strontium orthogermanate [I4/mmm], biaxially strained by +0.5% in the (001) plane; PBEsol (remark: without LO-TO splitting); top optical phonon: 586 cm-1
LaPt4Pd intermetallic [F-43m]; PBEsol; lowest optical phonon at the zone centre (negative if imaginary): 52.58 cm⁻¹; electron-phonon coupling constant λ: 0.298; electrons' mean free path at 300 K: 6.912 nm
K2PbSTe [P21/m], +2.4% shear strain between [100] and [010]; HISS+SOC; theoretical smallest direct gap: 1.770 eV
arsenopyrite-type RuSbTe; PBEsol (remark: without LO-TO splitting); top optical phonon: 261 cm-1
ScInSnAl intermetallic [Pmmm]; PET-MAD-S 1.6 (machine-learned potential); bulk modulus: 70 GPa
barium copper nickel germanide Ba2CuNiGe6 [Amm2], using the Ba2CuAgGe6 cell parameters; PBEsol; density of states within about 0.2 eV of the Fermi level: 0.343 states/eV per atom
VAl [P21/m]; r2SCAN+rVV10+SOC; energy of formation: -0.3 eV/atom
hafnium niobium iridium oxide Hf2NbIrO8 [Cmm2]; PET-OMAD-S (machine-learned potential) (remark: without LO-TO splitting); top optical phonon: 760 cm-1
Sr2Ru2NiIrAs4 [C222], under biaxial strain of -3.6% in the (010) plane, other dimensions fixed; r²SCAN; mean distance to the nearest neighbour: 2.530 Å; shortest distance from Ru to its first shell of neighbours: 2.383 Å; longest distance from Ru to its first shell of neighbours: 2.384 Å
MoTeSe [Cm]; LDA; volume: 22 Å³/atom
scandium hafnium nitride ScHf2N [Cmmm]; HSE06; bulk modulus: 123 GPa
Na2LiAu3C6 [R32]; PET-OMat-S+D3(BJ) (machine-learned potential); bulk modulus: 40 GPa
cadmium mercury zinc telluride CdHgZn2Te4 [P-4m2]; PBEsol (remark: without LO-TO splitting); top optical phonon: 185 cm-1
mercury phosphide HgP2 [Pna2_1]; PBEsol; static permittivity: 16
SnGe5Se5Te [P3m1], at 1 GPa; r2SCAN+SOC; volume: 24 Å³/atom
TiNbMoAl5 intermetallic [P4/mmm]; r²SCAN; energy of formation: -0.3 eV/atom